cadmium zinc telluride Cd₄ZnTe₅ [I-4] by DD-RSH-CAM with spin-orbit coupling -> calculated band gap 1.80 eV; vs lab value: Cd0.8Zn0.2Te (alloy, F-43m): optical gap 1.57 eV (300 K, transmission cut-on energy, optical transmission)
Y5Ge2O12 [C2/m], (11-2) surface by r²SCAN -> surface energy 0.88 J/m²
Al8Te12S3 [C2/c] by r2SCAN+rVV10 -> bulk modulus 30 GPa
Ag2Ga2Al7BS16 [C2] by DD-r2SCANH with spin-orbit coupling -> calculated band gap 3.37 eV
Ti₈SiO₄₈C₁₅ [P1] by r2SCANh -> density 2.66 g/cm³, energy above competing phases 54 meV/atom
cobalt aluminum silicide Co₃AlSi₅ [C2/c], (310) surface, NM calculation by r²SCAN -> work function 4.97 eV
Zr₄BN₃ [Pm-3m] by r²SCAN -> density 6.87 g/cm³, energy above competing phases 21 meV/atom, cohesive energy 7.08 eV/atom, states at Fermi level 0.30 per eV per atom
sodium lithium telluride NaLiTe [Pnma], (010) surface by HSE06, as a correction to r2SCAN+rVV10 -> ionisation energy by HSE06 4.98 eV, electron affinity by HSE06 1.52 eV
Re₂OsCsSe₄Cl₃ [Cc] by r2SCAN+rVV10 -> volume 26.9 Å³ per atom
indium gallium tin oxide InGaSnO₅ [P2/m] by TASK -> calculated excess of the least direct gap over the band gap in TASK 0.00 eV
Nb3Ge2 [P4/mbm] by r²SCAN -> volume 16.7 Å³ per atom
Fe2CuGe2 [Pmma], (013) surface by r²SCAN -> surface energy 1.52 J/m²
stannite copper zinc silicon selenide by r²SCAN -> shear modulus 31 GPa, Young's modulus 82 GPa
CaNb2O4 [Pbcm] by HSE -> calculated least direct gap 2.38 eV, calculated band gap with spin-orbit coupling 2.10 eV
Ti3P-type Ta₃Si, (100) surface by GGA-PBEsol -> surface energy 3.00 J/m²
V2Fe3Pt3 [P4/mmm], (104) surface, slab: large by learned potential, on a structure that it relaxed and DFT didn't -> adsorption energy of O by a learned potential, on a structure that it relaxed and DFT didn't -1.25 eV